Compound & Symmetry & System & Method & Remark & Result \\
\hline
SmAuGe & P63mc & (10-10) surface, ending in half a plane of Sm over AuGe & DFT-r2SCAN & - & surface energy 1.45 J/m2 \\
AgZn$_2$AlTe$_4$ & I$\bar{4}$2m, #121 & Al antisite on the Zn site ($\mathrm{Al_{Zn}}$), under the most favorable growth conditions for the defect & r2SCAN+rVV10 with HSE06 band edges & - & formation energy with Fermi level at valence band top (charge +1) -0.49 eV; formation energy with Fermi level at valence band top (charge -1) 3.36 eV \\
SbP5O14 & Pnma & S on O's site, site 8d at 0.01 0.63 0.16 & r2SCAN with HSE06 band edges & further charges may be stable & unpaired electrons (charge +2) 0.00; unpaired electrons (charge +1) 1; unpaired electrons (charge 0) 0.00 \\
monoclinic zirconia & P2$_1$/c, #14 & Sr–C complex ($\mathrm{Sr_{Zr}}$–$\mathrm{C_{O}}$) & PBE0 & - & metastable transition level above valence band (+2/+1) 3.67 eV; metastable transition level above valence band (+1/0) 3.60 eV \\
AgNb2F12 & P-1 & - & DFT-HSE06 & - & theoretical layer band gap 3.30 eV \\
(010) orthorhombic lanthanum scandate surface & - & outermost layer half a layer of LaO, subsurface O & DFT-r2SCAN & - & theoretical gap at face 3.42 eV \\
(110) L12 PdCu$_3$ surface & - & outermost layer half a layer of Cu, subsurface PdCu & DFT-r2SCAN & - & surface energy 1.81 J/m2 \\
BiScS$_3$ & P2$_1$/m, #11 & Sc antisite on the Bi site ($\mathrm{Sc_{Bi}}$), under the most favorable growth conditions for the defect & r2SCAN+rVV10 with HSE06 band edges & - & formation energy with Fermi level at valence band top (charge +3) 0.72 eV; formation energy with Fermi level at valence band top (charge +2) 0.43 eV; formation energy with Fermi level at valence band top (charge 0) 0.21 eV \\
BaCuScS3 & Cmcm & Zr on Sc's site, in the growth that favours it most & r2SCAN with HSE06 band edges & further charges may be stable & formation energy with Fermi level at valence band top (charge +1) -1.07 eV; formation energy with Fermi level at valence band top (charge -1) 2.77 eV \\
CaCo2Ga3 & Cmcm & (110) surface, ending in half a plane of Ga over half a plane of Ga and Ca & DFT-r2SCAN & - & tensile surface stress averaged over directions 0.8 N/m \\
Cu$_4$SnP$_{10}$ & R3m, #160 & Cu vacancy hopping, ion charge: 1, path: the easiest that leads in all three directions & r2SCAN on a learned potential's paths & - & migration barrier in all three directions 2.40 eV \\
FePd$_2$ & I4/mmm, #139 & dilute limit of Sr doping & DFT-r2SCAN & it replaces Pd; with a chemical potential of -0.24 eV for the replaced atom & heat of solution from its element 1.22 eV \\